With LAK, we obtain for a HLi<sub>4</sub>N(001) slab (No. 88) (4.9 Å slab) an ionization potential (IP) of 2.6 eV.
Calculations on a two-dimensional (2D) nanosheet of CGe (No. 187) (thickness 1 layer) with rSCAN yield an ionization potential (IP) of 5.1 eV.
With r2SCAN, we obtain for a two-dimensional (2D) nanosheet of SSeW (No. 160) (thickness of 3 layers) (remark: doubtful) an ionization potential (IP) of 5.8 eV.
With HSE06@PBE, we obtain for a (010) slab of monoclinic Ge4SSeTe2 (Cm) (8.0 Å film) an ionization potential (IP) of 4.9 eV.
With PBE+rVV10L, we obtain for a two-dimensional (2D) nanosheet of SeTeW (No. 164) (thickness of 3 layers) (remark: doubtful) an ionization potential (IP) of 4.2 eV.
With PBE, we obtain for a Na<sub>3</sub>PSe<sub>4</sub>(100) slab (No. 114) (14.7 Å slab) an ionization potential (IP) of 5.4 eV.
With LDA, we obtain for a two-dimensional (2D) nanosheet of PtSe<sub>4</sub>Sn an ionization potential (IP) of 5.6 eV.
With LAK, we obtain for a two-dimensional (2D) nanosheet of In<sub>6</sub>S<sub>2</sub>SeTe<sub>3</sub> (remark: doubtful) an ionization potential (IP) of 5.9 eV.